Computed values

| compound | space group | method | result |
|---|---|---|---|
| BrGeI<sub>2</sub> | C2/m, monoclinic | HSE06 | calculated least direct gap 3.03 eV |
| cubic cadmium peroxide | Pa-3, cubic | HSE06 | calculated band gap 3.16 eV |
| Li2MgS2 | P-3m1 | HSE06 | formation energy -1.49 eV/atom |
| CuNiS<sub>4</sub> | P2<sub>1</sub>/c, monoclinic | PBE | net magnetic moment 0.00 μB/atom |